With r²SCAN, we obtain for CoRh2InB [P4/mmm] a formation enthalpy of -0.31 eV atom⁻¹.